At the r2SCAN level, orthorhombic molybdenum nickel boride shows a shear modulus of elasticity of 195 GPa, an E-modulus of 486 GPa, a Poisson's ratio of 0.24, a calculated density of 8.85 g/cm3, a bulk modulus of 315 GPa and a universal elastic anisotropy (AU) of 0.15. As measured, Mo2NiB2 (Immm) has a density of 8.4 g/cm³.
According to r2SCAN, LaAl3Ge3 [R-3] has an ωp of 0.49 eV, a Fermi velocity vF (rms) of 2.36 ×10⁵ m/s, a bulk resistivity × electron mean free path of 545 ×10⁻¹⁶ Ω m², a plasma frequency along the direction where it is lowest of 0.36 eV, a highest plasma frequency ωp in any direction of 0.54 eV and a ρλ product along the best axis of 455 ×10⁻¹⁶ Ω m².
According to r2SCAN, monoclinic B4Ni5Sc2 [C2] has an unscreened Drude plasma frequency ħω_p of 3.14 eV, a minimum principal-axis bare plasma energy ħω_p,min of 1.93 eV, a lowest-energy plasmon of 19.06 eV, a quasi-static Q_LSPR (−ε1/ε2) at 633 nm of 0.10, a solar absorptance of an opaque sample of 42 % and a daylight transmittance of a 10 nm film of 27 %.
According to r2SCAN+rVV10, TaSe2 [P63mc] has a lightness (L*) of 66, a CIELAB a* (+ red, − green) of 11, a colour coordinate b* of 22 and a CIE 1976 a,b chroma of 25.